Simulation summary

Task: estimate the RPBE//r²SCAN+rVV10 result for the reaction Ga* + 3 F* + 3 HNMe2(g) → Ga vacancy + Ga(NMe2)3(g) + 3 HF(g) at a top Ga atom (originally bonded to 6 F) on sixfold-coordinated site on GaF3(01-12) (2.01 nm² surface cell) (remark: r2SCAN+rVV10 missed its lab check on which materials etch).
Answer: overall reaction energy per removed atom 3.95 eV

Q: What does r²SCAN+rVV10 give for the etch reaction FeCl2(s) + en(g) → FeCl2(en)(g) (en = ethylenediamine) of solid FeCl2 in C2/m?
A: The overall reaction energy per removed atom is 0.01 eV.

Task: estimate the r²SCAN+rVV10 result for the etch reaction PdCl2(s) + PEt3(g) → PdCl2(PEt3)(g) of solid PdCl2 in Pnnm.
Answer: overall reaction energy per removed atom -0.49 eV

Q: What does rev-vdW-DF2//r²SCAN+rVV10 give for the reaction Hf* + 4 F* + 4 CH3COOH(g) → Hf vacancy + Hf(CH3COO)4(g) + 4 HF(g) at a top Hf atom (originally bonded to 6 F; already out on the surface, 6.3 Å from its lattice site) on F-covered monoclinic HfO2(-111), 18.3 F atoms/nm² (reconstructed surface, 1.31 nm² cell) (remark: r2SCAN+rVV10 missed its lab check on which materials etch; the surface has many rebuilt forms, and lower ones may exist; the surface is metastable, as it has a lower form)?
A: The overall reaction energy per removed atom is 2.56 eV.